Within SevenNet-l3i5 (machine-learned potential), CrCdAlF₆ [P312] (remark: doubtful: it relaxed to a cell whose proportions differ from the given one's by over 8%; without LO-TO splitting) is found to have a highest optical phonon frequency at Γ of 529 cm⁻¹. CaCuZnAl [R3m] was studied in DFT-PBEsol (remark: without LO-TO splitting), where its highest optical phonon frequency at Γ equals 328 cm⁻¹. MnNiCu₂ [I4̄m2] was studied in DFT-PBEsol (remark: without LO-TO splitting), where its highest optical phonon frequency at Γ equals 272 cm⁻¹. Within DFT-PBEsol, BaAuCdGe₂ [I4̄m2] (remark: without LO-TO splitting) is found to have a highest optical phonon frequency at Γ of 200 cm⁻¹.